4H-SiC (P6₃mc), Ir interstitial, 4H polytype, charge +2, spin 1/2, about Cs symmetry, nucleus: Si with 4 C at 1.76 to 2.04 Å and 1 Ir at 2.18 Å, 2.18 Å from the atom with the most spin / HSE (remark: this charge is never the stable one; sensitive to the k-mesh; the isotropic part lacks core polarization) / ²⁹Si HFC A_xx (principal value of smallest magnitude) 0.83 MHz / ²⁹Si A-tensor principal component of second-largest magnitude 1.66 MHz / ²⁹Si HF tensor principal value A_ii (largest in magnitude) -18.8 MHz
3-atom Al cluster on β-Si₃N₄(10-10) with 4.5 NH₂ and 4.5 NH per nm², lowest-lying isomer found, unreacted with the support / r2SCAN+rVV10 (remark: this method missed its lab check; may include a change of the surface itself; an atom lies within the surface; the flat form isn't level) / energy required to detach a single atom from the cluster onto the bare surface as an isolated adatom 1.82 eV
splitting of adsorbed SiBr₄ into adsorbed SiBr₃ and one bromine adatom on Si-terminated Mo₃Si(110) with silicon predeposited at an areal density of 11.8 atoms/nm², in-plane cell area 1.35 nm² / RPBE//rev-vdW-DF2 (remark: the saddle is mainly another motion than the bond's breaking; it binds differently on the clean surface; the clean surface's value is doubtful) / E_TS(covered) − E_TS(clean), both relative to the gas phase 0.15 eV
amorphous indium gallium zinc oxide with an atomic ratio of In:Ga:Zn = 5:1:3, Ga atom (with a share of the trapped electrons; neighbours O at 1.81, 1.86 and 1.89 Å; nearest metal In at 2.66 Å; 2.52 Å from the defect) at an O vacancy holding one H (charge -1; as H on metal; the missing O was bonded to 1 In, 1 Ga and 1 Zn; nearest metals Zn at 1.5 Å, In at 2.1 Å, Ga at 2.5 Å, Zn at 3.3 Å and Zn at 3.4 Å) / r²SCAN (remark: a learned potential made the glass; it may ionize in a larger cell; metals trap two of the electrons, and in HSE06 such forms are almost never as stable as charge +1) / n_s(defect) − n_s(no defect) within the same atom's sphere 0.07
GeTe (R3m), polar rhombohedral structure, in uniaxial strain normal to (10-10), lateral lattice held / r²SCAN / volume strain ε_V in tension at ε = 1.2% 1.2 % / volume strain ε_V in tension at ε = 2.1% 2.1 % / volume strain ε_V in tension at ε = 2.6% 2.6 % / volume strain ε_V in tension at ε = 3% 3.0 % / volume strain ε_V in tension at ε = 3.4% 3.4 % / volume strain ε_V in tension at ε = 3.8% 3.8 %
gaseous TiH(iPr)3, name: hydridotriisopropyltitanium / G0W0@ωB97X-D3(BJ)//ωB97X-D3(BJ) (remark: not checked against measurements) / negative of the energy of occupied level 13 relative to vacuum, counted from the highest, degenerate levels grouped 22.2 eV / negative of the energy of occupied level 14 relative to vacuum, counted from the highest, degenerate levels grouped 24.4 eV
monoclinic P21/c ZrO₂ co-doped with Ba (6.25%) and Ta (12.5%) on the cation sublattice, zero pressure, one Zr₂₆Ta₄Ba₂O₆₄ SQS / r2SCAN+rVV10 / lattice parameter β of the monoclinic cell 98.4 ° / volume per cation 35.65 Å3
amorphous In-Ga-Zn oxide (In:Ga:Zn = 2:1:1), O vacancy with one H 2.0 Å away (charge 0; as H on metal; the missing O was bonded to 2 In and 2 Zn; the metals nearest to the vacant site are In at 2.1 Å, In at 2.2 Å, Zn at 2.2 Å, Zn at 2.4 Å and Zn at 3.4 Å) / HSE (remark: not checked against measurements; a learned potential made the glass; it may ionize in a larger cell) / energy above the average of the two neighbouring charge states (positive values indicate a form that is never stable) 0.71 eV
ZrC (Fm-3m), Mn-on-C substitution / PBEsol on r2SCAN geometries (remark: not checked against measurements) / solution energy of Mn relative to bulk Mn and diamond 5.94 eV
Zn2SnO4 (P4122), K on Zn's site, on the 4c site with 4 O neighbours at a mean 1.99 Å / r2SCAN with HSE06 band edges (remark: a further charge may be stable; this method missed its lab check) / highest thermodynamically stable charge state 0.00 e / lowest stable charge state -1 e
HfSiO4 (I41/amd), Al on Si's site next to P on Si's site, charge +1, spin 1/2, about Cs symmetry, nucleus: P with 4 O at 1.54 Å, part of the defect, 5.23 Å from the atom with the most spin / PBEsol on HSE06 geometries / Voronoi atomic spin population ρ 0.000 electrons
O_N substitutional at an N dangling-bond site with two Si and one Ga neighbour, near a Si₃N₄/polar-face Al₀.₂₅Ga₀.₇₅N interface, interface 1, a-Si₃N₄ on the metal face of Al₀.₂₅Ga₀.₇₅N(0001), 1.4 Å into the Si₃N₄ / TASK (remark: one site in one model; a metastable level in HSE06; its depth differs with its charge; the same calculation in HSE06 missed its lab check) / trap energy E_T − E_V for the -1/-2 transition, with respect to the Al₀.₂₅Ga₀.₇₅N valence band 3.30 eV
AlN(10-10) with one NH₂ on each surface Al atom and one H on each surface N atom, Al atom (bonded to 3 C, and to N of the surface) of intact adsorbed AlMe3, 1.08 nm⁻² coverage / r2SCAN ΔSCF on r2SCAN+rVV10 geometries (remark: its lab check passed, but had no case like this; its calibration, in a metal, may not carry over) / E_B(Al 2p3/2) (adsorbate-free surface E_vac = 0, calibrated to one experimental line) 76.25 eV
amorphous In-Zn-O with In:Zn = 5:1, In atom (bonded to 5 O; 3.45 Å from the defect) at interstitial H (charge +1; as a hydroxyl; nearest metals Zn at 2.4 Å, In at 2.7 Å, In at 2.8 Å, In at 3.0 Å and In at 3.5 Å) / LAK on r2SCAN geometries (remark: such values missed their lab check, which had only other elements; a learned potential made the glass) / C_Q (e²qQ/h) of ¹¹⁵In 203 MHz
GaN in the P63mc structure containing 6.1×10²⁰ lead impurities per cubic centimeter on 1.39% of the gallium lattice positions, periodic dopants in charge state q = 0, undoped lattice parameters from r2SCAN, w/o SOC / TASK on r2SCAN geometries (remark: not checked against measurements) / CB velocity ratio (doped/undoped, corrected for zone folding, at the E_F expected for 1 e⁻ per dopant) 0.94 / retained spectral weight (unfolded conduction band, at the level for 1 electron/dopant) 86 % / Pb character of the CB (at E_F for 1 e⁻ per dopant) 2.2 % / contribution of the replaced host atom to the conduction band before doping, at the Fermi level for one electron per dopant 0.5 %
amorphous In-Ga-O with In:Ga = 2:1, metal atom (of those within 4 Å) whose 1s level changes most at an O vacancy (charge +2) / LAK ΔSCF on r2SCAN geometries (remark: not checked against measurements; a learned potential made the glass; without the cell's charged background, about 0.2 eV higher per unit of positive charge; some sites include a lasting rearrangement of the glass) / average In 3d binding energy shift for 21 sites occupied by In, with respect to the In average in the defect-free film 0.27 eV / ΔE_B(In 3d) relative to the In average in the defect-free film (minimum of 21 In sites) -0.65 eV / highest indium 3d binding-energy shift among the 21 sites occupied by indium, with that element's mean in the defect-free film taken as zero 0.76 eV / avg. ΔBE(In 3d) (4 sites bonded to 4 O, vs. mean In BE of the defect-free film) 0.55 eV / avg. ΔBE(In 3d) (12 sites bonded to 5 O, vs. mean In BE of the defect-free film) 0.35 eV / avg. ΔBE(In 3d) (5 sites bonded to 6 O, vs. mean In BE of the defect-free film) -0.15 eV
gas-phase dissociation GeMe3(NiPr2) → GeMe3 + NiPr2 / r2SCAN-D4//ωB97X-D3(BJ) (remark: not checked against measurements) / bond dissociation energy (BDE) at 0 K 2.78 eV
Ti₂AlC (P6₃/mmc), P interstitial migration / r2SCAN+rVV10 on rescaled r2SCAN geometries (remark: not checked against measurements) / diffusion barrier in the (001) plane without zero-point correction 0.44 eV / E_m in the (001) plane (incl. r2SCAN ZPE) 0.42 eV
bare Ge(111)-(2×2) surface with adatoms, reaction SnH4(g) → SnH3* + H* (dissociative adsorption; SnH3 goes to the Ge rest atom and H to the Ge adatom) at an adatom and the nearest rest atom (bare Ge and bare Ge), A = 1.66 nm² per surface cell / r2SCAN+rVV10 / zero-point vibrational energy (ZPVE) correction to the barrier height, measured from the adsorbed state -0.02 eV / ΔZPE of the transition state relative to the separated reactants -0.01 eV / zero-point energy correction to the adsorption energy before reaction 0.02 eV / change in the product's energy relative to the separated reactants on including ZPE 0.04 eV
GaP, Be-on-Ga substitution / r²SCAN / d_NN(Be–P) at q = -1 2.21 angstrom / displacement of Be from the lattice site in charge state -1 0.04 angstrom
α-cristobalite SiO₂(101) slab bearing 4.9 single silanols (≡Si-OH) per square nanometer of surface, band of the O-H stretch of weakly hydrogen-bonded OH bonded to Si (3 modes per cell) at the reacting site after the step O-SiMe3* + Si2Cl6 → O-Si(SiCl3)Cl2* + SiMe3Cl (earlier: SiMe3(NMe2) binds at O-H and loses NMe2 as HNMe2; SiCl3 = trichlorosilyl), in-plane cell area of 1.6 nm² / r2SCAN+rVV10 (remark: the product may have lower forms) / mean internuclear distance r of the bonds taking part in the stretch 0.965 angstrom / interatomic force constant along the bond axis, from the Cartesian Hessian 48.4 eV/Å² / hydrogen-bond length from H to Cl or O 2.49 angstrom
AlP (F-43m) at 6.25% Be occupancy of the Al site (1.5×10²¹ Be atoms per cm³), periodic dopants in charge state q = 0, undoped lattice parameters from r2SCAN, w/o SOC / HSE06 on r2SCAN geometries (remark: not checked against measurements) / ratio of free-hole concentration to dopant concentration 1 / theoretical energy gap of the pure host crystal 2.284 eV
corundum (Al₂O₃), Rh interstitial, charge +2, spin 1/2, about Ci symmetry, nucleus: Al with 6 O at 1.81 to 2.08 Å, 2.86 Å from the atom with the most spin, mean of 2 alike / PBEsol on HSE06 geometries / ²⁷Al C_Q -2.38 MHz / Voronoi atomic spin population ρ -0.001 electrons
CH₂CH₂OH adsorbed on the Mo(110) surface with 2.3 preadsorbed EtCp ligands per nm², in-plane cell area 1.75 nm² / RPBE//rev-vdW-DF2 (remark: the same calculation in rev-vdW-DF2 missed its lab check on clean surfaces) / reaction energy to form it from the gases CH₄, H₂O and H₂ 3.63 eV